Calculated properties

compound; symmetry; theory; result
monoclinic K2BaSrBr6; #14; r2SCAN+rVV10; "average Bader charge of K 0.86 e; average Bader charge of Ba 1.56 e; average Bader charge of Sr 1.59 e; average Bader charge of Br -0.81 e"
monoclinic HgInS; #12; r2SCAN+rVV10; "average Bader charge of Hg 0.02 e; average Bader charge of In 0.92 e; average Bader charge of S -0.94 e"
monoclinic AgAs2; #14; r²SCAN; "average Bader charge of Ag 0.16 e; average Bader charge of As -0.08 e"
La2RhCu2; C2/m; r²SCAN; "average Bader charge of La 1.35 e; average Bader charge of Rh -1.24 e; average Bader charge of Cu -0.73 e"